Computed values

Formula & Symmetry & System & Theory & Remark & Result & experiment \\
\hline
TiAl3-type Pd$_{3}$In & I4/mmm, no. 139 & Si$_\text{Pd}$ center (site 2 of 2), 1 out of 24 & LDA & doubtful: it includes the strain energy of another functional's geometry & substitutional energy 0.2 eV & - \\
chalcopyrite ZnGeAs$_{2}$ & - & Nb$_\text{Ge}$ center, 1 out of 10 & r2SCAN+rVV10 & - & substitutional energy 0.8 eV & - \\
LaIrGe2Si & I4mm & neutral Ge-on-Si antisite, 25-atom cell & rev-vdW-DF2 & - & DOS near E$_{F}$ (about ±0.4 eV) 0.312 states/eV per atom & - \\
orthorhombic NaNpCO$_{5}$ & Pmn2$_{1}$, no. 31 & (100) slab, 7.3 Å slab & r2SCAN & doubtful: the cell isn't fully relaxed & net magnetization 0.2 μB per atom & - \\
monoclinic In$_{3}$GaTeSe$_{2}$S & P2/m, no. 10 & - & SG4 & doubtful: it includes the strain energy of another functional's geometry & alloy formation enthalpy from the P2/m parent compounds Ga$_{4}$TeSe$_{2}$S and In$_{4}$TeSe$_{2}$S 24.39 meV atom⁻¹ & - \\
tetragonal MgMnSn & P4/nmm, no. 129 & Zn$_\text{Mg}$ center, 1 out of 8 & PBEsol & - & substitutional energy 0.4 eV & - \\
monoclinic RhNbSe$_{2}$Te$_{2}$ & Pm, no. 6 & sheet, 1 monolayer & rev-vdW-DF2 & - & formation energy from the elements -0.5 eV atom⁻¹ & - \\
monoclinic Li$_{4}$Ba$_{2}$SrCaBi$_{4}$ & C2/m, no. 12 & - & r2SCAN+D3(BJ) & - & calculated electronic band gap 0.6 eV & - \\
monoclinic CoGeO$_{3}$ & C2/c, no. 15 & Ga$_\text{Ge}$ center, 1 out of 8 & HSE06 & doubtful: it includes the strain energy of another functional's geometry & substitutional energy 0.8 eV & - \\
monoclinic Sc$_{6}$Ru$_{5}$Fe & C2/m, no. 12 & Os$_\text{Ru}$ center (site 1 of 3), 1 out of 10 & r2SCAN & - & DOS near E$_{F}$ (about ±0.4 eV) 0.674 states/eV per atom; spin polarisation of the electronic states near the Fermi level -15.69 %; max. atomic spin moment m$_{s}$ 2.802 Bohr magnetons & - \\
tetragonal Sc$_{5}$AgSe$_{8}$ & I$\bar{4}$m2, no. 119 & Al$_\text{Sc}$ center (4-fold site), 1 out of 10 & PBEsol & - & substitutional energy 1.6 eV & - \\
rhombohedral Bi$_{2}$SSe$_{2}$ & R3m, no. 160 & sheet, number of layers: 3 & rVV10 & doubtful & electron affinity 6.2 eV & - \\
orthorhombic BiInS$_{3}$ & Pnma, no. 62 & (001) slab, 19.5 Å slab & r2SCAN+SOC & - & surface energy σ 0.1 J/m² & - \\
YNiGa2 & Cmcm & - & PBEsol & - & formation energy from the elements -0.7 eV atom⁻¹ & - \\
MgYSc4Se8 & R3m & Cl substituting for Se (next to 1 Mg and 3 Sc), 1 in 16 & r2SCAN & - & substitutional energy 0.4 eV & - \\
orthorhombic W$_{3}$Mo$_{2}$Ni & Amm2, no. 38 & (010) slab, 4.8 Å slab & HISS & - & DOS near E$_{F}$ (about ±0.2 eV) 0.636 states/eV per atom & - \\
tetragonal Y$_{2}$Co$_{4}$Si$_{3}$P & P4mm, no. 99 & V$_\text{Si}$[0] center (site 3 of 3), calculated in a cell of 40 atoms & HSE06 & doubtful: the average over energy may be far from the value at the Fermi level itself, and can even change the other way & spin polarisation of the electronic states near the Fermi level 5.81 % & - \\
trigonal Sc$_{3}$Sb$_{2}$S & P$\bar{3}$m1, no. 164 & - & SevenNet-l3i5 (machine-learned potential) & without LO-TO splitting & ω$_{max}$(Γ) 288 cm^-1 & - \\
monoclinic BeZn$_{4}$Te$_{5}$ & Cm, no. 8 & - & r2SCAN-L & - & strong-absorption onset (α = 10 μm⁻¹) 2.832 eV; spectral reflectance at 589 nm 28.59 %; refractive index at 589 nm 3.298; imaginary refractive index (589 nm) 0.021; refractive index at 193 nm 1.426; imaginary refractive index (193 nm) 2.503 & - \\
monoclinic ordered CdS$_{0.75}$Te$_{0.25}$ & Cm, no. 8 & (010) slab, 10.6 Å slab & BLYP & - & calculated electronic band gap 1.6 eV & - \\
K4BeP2 & R-3m & (11-20) surface, 13.8 Å film & r2SCAN & - & electron affinity 1.9 eV & - \\
trigonal Cu$_{2}$Al & P$\bar{3}$m1, no. 164 & (10$\bar{1}$0) slab, 7.1 Å slab & LDA & - & calculated electronic band gap 0.0 eV & - \\
trigonal HfTi$_{2}$MoN$_{4}$ & P$\bar{3}$m1, no. 164 & V$_\text{N}$[0] center (next to 3 Mo and 3 Ti), calculated in a cell of 32 atoms & HSE06 & - & DOS near E$_{F}$ (about ±0.4 eV) 0.375 states/eV per atom & - \\
trigonal Y$_{2}$HfN$_{3}$ & P$\bar{3}$m1, no. 164 & (11$\bar{2}$0) slab, 10.0 Å slab & r2SCAN & - & mean NN distance 2.204 Å; slab thickness between the outermost nuclei 8.592 Å; closest atom–atom distance 2.067 Å & - \\
B19 NbPt & - & (100) slab, 4.6 Å slab & PBEsol+DMFT & - & calculated electronic band gap 0.0 eV & bulk NbPt (phase not stated): band gap = 0 eV (a metal, no gap) \\
tetragonal Mg$_{3}$Au$_{2}$In & P4/mmm, no. 123 & (110) slab, 9.4 Å slab & v2-sregTM & - & DOS near E$_{F}$ (about ±0.2 eV) 0.376 states/eV per atom & - \\
Ti2Rh3Cu & P-3m1 & - & HSE06 & - & calculated electronic band gap 0.0 eV & - \\
orthorhombic ordered PbS$_{0.5}$Se$_{0.5}$ & Fmmm, no. 69 & (010) slab, 15.0 Å slab & r2SCAN & - & mean NN distance 2.890 Å; slab thickness between the outermost nuclei 12.14 Å; closest atom–atom distance 2.786 Å & - \\
Ge2ZrF8 & C2/m & sheet, 1 layer & r2SCAN+rVV10 & doubtful & hole conductivity effective mass (directional harmonic mean) 1.699 m0 & - \\
tetragonal Sr$_{2}$PtPd$_{3}$Ga$_{4}$ & P$\bar{4}$m2, no. 115 & V$_\text{Ga}$[0] center (site 3 of 3), calculated in a cell of 30 atoms & PBEsol & - & DOS near E$_{F}$ (about ±0.4 eV) 0.466 states/eV per atom & - \\
Sc5SbBi4 & Immm & neutral Cu interstitial, 30-atom cell & PBEsol & - & DOS near E$_{F}$ (about ±0.4 eV) 0.253 states/eV per atom & - \\
SrMgNiGa & R3m & neutral Ga-on-Ni antisite, 32-atom cell & WC & - & DOS near E$_{F}$ (about ±0.4 eV) 0.640 states/eV per atom & - \\